Simulation summary

HSE06 run on 4H-SiC, F at an interstitial site adjacent to F at an interstitial site, 4H polytype, charge -1, spin 1/2, about Cs symmetry, nucleus: C with 3 Si at 1.81 to 1.86 Å, with the most spin (remark: this charge is never the stable one) finished: ¹³C hyperfine A-tensor eigenvalue closest to zero = 13.7 MHz, ¹³C hyperfine tensor eigenvalue with the second-largest absolute value = 14.0 MHz, A(¹³C) principal value (largest in magnitude) = 222 MHz, core-polarization correction to the ¹³C Fermi-contact hyperfine coupling = -81.3 MHz
HSE06 run on C in Fd3̄m, substitutional Cl impurity, charge +2, spin 1/2, about C3v symmetry, nucleus: C with 4 C at 1.51 to 1.55 Å, 4.29 Å from the atom with the most spin, mean of 3 alike finished: ¹³C hyperfine A-tensor eigenvalue closest to zero = 7.49 MHz, ¹³C hyperfine tensor eigenvalue with the second-largest absolute value = 7.55 MHz, A(¹³C) principal value (largest in magnitude) = 8.96 MHz, core-polarization correction to the ¹³C Fermi-contact hyperfine coupling = 0.23 MHz